orthorhombic K2NiSe2 in Immm was studied in r2SCAN+rVV10, where its calculated band gap equals 0.7 eV.

InAlS3 in R3m was studied in r2SCAN+rVV10, where its ρ equals 3.62 g/cc, its energy relative to the most stable decomposition products equals 28 meV/atom and its atomization energy per atom equals 4.11 eV atom⁻¹.

Zn2Fe3O8 in R-3m was studied in r2SCAN+U, where its largest atom-resolved magnetic moment equals 3.41 Bohr magnetons, its magnetisation μ0M equals 0.99 T and its lowest energy among non-FM spin configurations, referenced to FM equals 5 meV per magnetic atom.

Within r2SCAN linear response, Heusler TiMnCo2 in Fm-3m (transition: Curie) is found to have a Curie-Weiss temperature from linear response of 1031 K and a width of the magnon spectrum calculated by linear response of 1084 meV.

rhombohedral CrH3 in R-3c was studied in DFT (r2SCAN), where its largest atom-resolved magnetic moment equals 2.18 Bohr magnetons, its magnetisation μ0M equals 0.00 T and its lowest energy among non-FM spin configurations, referenced to FM equals -166 meV per magnetic atom.

tetragonal BiCaIO2 in I4mm was studied in DFT (r2SCAN), where its calculated minimum direct band gap equals 2.74 eV.

Within the RPA on formation and cohesion (on PBEsol's orbitals), tetragonal AlCu4Li2Si in P4/mmm is found to have a formation energy from exact exchange plus RPA correlation (EXX+RPA) of -0.20 eV atom⁻¹ and a cohesive energy in the random-phase approximation of 3.12 eV atom⁻¹.

tetragonal Cu2SnTi2 in P4/mbm was studied in DFT (r2SCAN), where its ρ equals 7.29 g/cc, its energy relative to the most stable decomposition products equals 91 meV/atom, its atomization energy per atom equals 4.25 eV atom⁻¹ and its DOS(EF) equals 0.77 per eV per atom.

Within DFT (r2SCAN), YZrSb in I4/mmm is found to have an E_form of -0.9 eV atom⁻¹.

hexagonal Cl3KTi in P6_3/mmc was studied in r2SCAN+rVV10, where its volume per atom equals 25 Å³/atom.

Within DFT (r2SCAN), orthorhombic Mn2Si6Ti in C222 (without spin polarization) is found to have a G of 149 GPa and an E of 354 GPa.

Within DFT (r2SCAN), monoclinic N6Sr in P2_1/m is found to have a calculated band gap of 4.3 eV.

monoclinic Cs2FeO5P in P2_1/m was studied in r2SCAN+U, where its ρ equals 4.09 g/cc and its energy relative to the most stable decomposition products equals -1 meV/atom.

rhombohedral BaCaGeO6Ti in R3m was studied in DFT (r2SCAN), where its E_form equals -2.9 eV atom⁻¹.

Within DFT (r2SCAN), rhombohedral Ba2PbRh3 in R-3m is found to have a ρ of 9.67 g/cc, an energy relative to the most stable decomposition products of 69 meV/atom, an atomization energy per atom of 4.17 eV atom⁻¹ and a DOS(EF) of 0.54 per eV per atom.

MgMnO2(OH)2 in P21/c was studied in r2SCAN+rVV10, where its B0 equals 169 GPa.

Measurements on BiBrS (Pnma) find a density of 6.83 g/cm³ (298 K, X-ray). Within r2SCAN+D3, demicheleite-(Br) (BiBrS) in Pnma is found to have a ρ of 6.47 g/cc and an energy relative to the most stable decomposition products of -36 meV/atom.

Within DFT (r2SCAN), hexagonal LaRu3Si2 in P6/mmm is found to have an E_form of -0.7 eV atom⁻¹.

Within r2SCAN+rVV10, rhombohedral AlHoS3 in R32 (remark: 4f moments left out) is found to have a magnetization M of 0.0 μB/atom.

cubic AsCoZr in F-43m was studied in DFT (PBE), where its E_form equals -0.9 eV atom⁻¹.

Within r2SCAN+rVV10, triclinic BeHPO4·5H2O in P1 is found to have a ρ of 1.91 g/cc, an energy relative to the most stable decomposition products of 15 meV/atom and an atomization energy per atom of 4.13 eV atom⁻¹.

tetragonal CrO6Sr2Tc in I4/m was studied in r2SCAN linear response, Monte Carlo, where its TC from linear-response Jij equals 566 K.

Within DFT (r2SCAN), monoclinic Cr2MnO5 in C2/c is found to have a calculated minimum direct band gap of 0.67 eV.

LaCuOSe in P4/nmm was studied in r2SCAN+rVV10, where its G equals 36 GPa and its E equals 94 GPa.